WAs2 in I4/mmm, #139 by DFT-LDA (remark: doubtful: it includes the strain energy of another functional's geometry) -> E_form 0.18 eV/atom
TiSiC2 in P3m1, P3m1 order with 25% unlike pairs by GGA-PBE (remark: doubtful: it includes the strain energy of another functional's geometry) -> E_form -0.17 eV/atom
Ca3Cu7NiSn4 in P63mc, #186 by GGA-PBE -> E_form -0.31 eV/atom
Ag6GeWS8 in Pm by PET-OMat-S (machine-learned potential) -> E_form -0.25 eV/atom
PrScAgZn in P4mm, #99 by SevenNet-l3i5 (machine-learned potential) (remark: doubtful: it relaxed to a cell whose proportions differ from the given one's by over 8%) -> E_form -0.30 eV/atom
W2ReO9 in P-3m1, #164 by GGA-PBEsol -> E_form -2.01 eV/atom
MgZnAsI in P3m1, #156 by SevenNet-0 (machine-learned potential) -> E_form -0.47 eV/atom
PbSi7 in Pm by WC (remark: doubtful: it includes the strain energy of another functional's geometry) -> E_form 0.18 eV/atom
Ti5Cr2Pd21 in P-3m1 by GGA-PBE -> E_form -0.50 eV/atom
SnO2 in P21, #4 by GGA-PBEsol -> E_form -1.32 eV/atom; vs lab value: SnO2 (tetragonal, P42/mnm): formation enthalpy = -577.63 kJ/mol, or -1.9956 eV/atom (298 K)
NaFeBO3 in C2/c by PBE+U -> E_form -2.21 eV/atom
CaZn2As2 in P-3m1, #164 by GGA-PBE -> E_form -0.65 eV/atom